Simulation summary

Cs2Li2O4Th (No. 12) (on the lattice of Rb2Li2ThO4) was studied in DFT-HSE06, where its calculated energy gap equals 4.12 eV.
Within DFT-PBEsol, AgSn2 (No. 140) (on the lattice of AgIn2) is found to have a calculated energy gap of 0.00 eV.